Calculated properties

hexagonal Pd2Zn3In (#191); r2SCAN; number of 5p electrons per indium atom in filled states 2.7; indium 5p band centre (filled states only, Fermi level at zero) -3.15 eV
tetragonal SrAgTeF (#129); r2SCAN; number of 2p electrons per fluorine atom in filled states 5.8; occupied F 2p band center relative to the valence band maximum -5.87 eV
rhombohedral AgAsSe2 (#148); r2SCAN+rVV10; number of 4d electrons per silver atom in filled states 9.8; occupied Ag 4d band center relative to the valence band maximum -3.43 eV; number of 4s electrons per arsenic atom in filled states 1.8; occupied As 4s band center relative to the valence band maximum -10.70 eV; number of 4p electrons per arsenic atom in filled states 2.9; number of 4p electrons per selenium atom in filled states 4.4
monoclinic Ni8Si2Sb (#12); r2SCAN; number of 5p electrons per antimony atom in filled states 3.6; antimony 5p band centre (filled states only, Fermi level at zero) -5.12 eV
cubic Mg2IrCu (#225); r2SCAN; number of 5d electrons per iridium atom in filled states 8.8; iridium 5d band centre (filled states only, Fermi level at zero) -2.21 eV; number of 3d electrons per copper atom in filled states 9.8; copper 3d band centre (filled states only, Fermi level at zero) -3.04 eV
monoclinic SiCl2 (#15); r2SCAN+rVV10; number of 3p electrons per silicon atom in filled states 2.3; number of 3p electrons per chlorine atom in filled states 5.3; occupied Cl 3p band center relative to the valence band maximum -3.08 eV
hexagonal RaTl3 (#194); r2SCAN; number of 6s electrons per thallium atom in filled states 1.6; thallium 6s band centre (filled states only, Fermi level at zero) -5.96 eV; number of 6p electrons per thallium atom in filled states 2.0; thallium 6p band centre (filled states only, Fermi level at zero) -2.27 eV
BaIrBi3 (Pmn21); r2SCAN+rVV10; number of 6p electrons per bismuth atom in filled states 3.5; bismuth 6p band centre (filled states only, Fermi level at zero) -2.94 eV
tetragonal LaPd2SnP (#129); r2SCAN; number of 5d electrons per lanthanum atom in filled states 2.1; lanthanum 5d band centre (filled states only, Fermi level at zero) -2.55 eV; number of 4f electrons per lanthanum atom in filled states 0.2; lanthanum 4f band centre (filled states only, Fermi level at zero) -2.04 eV; number of 4d electrons per palladium atom in filled states 9.2; palladium 4d band centre (filled states only, Fermi level at zero) -3.46 eV
triclinic C32H24N2O14Rh2 (#2); r2SCAN+rVV10; number of 2p electrons per nitrogen atom in filled states 3.2; occupied N 2p band center relative to the valence band maximum -5.68 eV; number of 1s electrons per hydrogen atom in filled states 0.7; occupied H 1s band center relative to the valence band maximum -6.67 eV; number of 4d electrons per rhodium atom in filled states 7.6; occupied Rh 4d band center relative to the valence band maximum -1.81 eV
Hf4Cu2Zn5 (P2/m); r2SCAN; number of 5d electrons per hafnium atom in filled states 3.5; hafnium 5d band centre (filled states only, Fermi level at zero) -2.08 eV; number of 3d electrons per copper atom in filled states 9.6; copper 3d band centre (filled states only, Fermi level at zero) -3.85 eV; number of 3d electrons per zinc atom in filled states 9.9; zinc 3d band centre (filled states only, Fermi level at zero) -7.32 eV
monoclinic C8H10BaN2O7 (#15); r2SCAN+rVV10; number of 5p electrons per barium atom in filled states 6.0; occupied Ba 5p band center relative to the valence band maximum -10.31 eV; number of 2p electrons per carbon atom in filled states 2.3; occupied C 2p band center relative to the valence band maximum -5.90 eV; number of 2p electrons per oxygen atom in filled states 4.8; occupied O 2p band center relative to the valence band maximum -3.05 eV